First-principles data

- clean W(110), surface W atom (bonded to 10 W, and to Ga of the adsorbate; level with the adsorbate-free surface's top heavy atom; one of 3 alike) beside reacted GaMe3 (split into CH3Ga (on W) and 2 × CH3 (on W)), surface coverage 0.88 nm⁻²: r2SCAN on r2SCAN+rVV10 geometries (remark: other products may be lower) Bader atomic charge q(W) in the electronic ground state -0.07 e, Bader charge on W in the core-hole state, including the charge of the hole -0.70 e, highest minus lowest initial-state W 4f7/2 core-level shift (CLS) among like atoms 0.23 eV
- Cu (space group Fm-3m), W migration by the vacancy mechanism, on Cu's site, paired with a vacancy of Cu: r²SCAN net atomic charge of W from Bader analysis, lowest-energy state 0.61 e, W magnetic moment in the lowest-energy configuration 0.0 Bohr magnetons, defect relaxation volume in the ground state 2.0 Å³, shortest W–Cu interatomic distance in the most stable configuration 2.56 angstrom